Compound & Case & Theory & Remark & Result \\
\hline
Q³ α-cristobalite SiO₂(101) surface (4.9 SiOH nm⁻²) & band of the Si-O stretch of OH bonded to Si (one mode per cell) at the reacting site after the step O-H* + Hf(OEt)4 → O-Hf(OEt)3* + EtOH, 1.6 nm² supercell & DFT-PBEsol & not checked against measurements; the product may have lower forms & infrared intensity (per cell, field normal to the surface) 40 km/mol \\
Si(111), with one OH on each top Si atom & band of the Si-O stretch of OH bonded to Si (5 modes per cell) at the reacting site before the step O-H* + SiMe3(NMe2) → O-SiMe3* + HNMe2, 1.2 nm² cell & DFT-PBEsol & not checked against measurements; an idealized termination; rough, from few k-points & infrared intensity (per cell, summed over both in-plane directions) 59 km/mol \\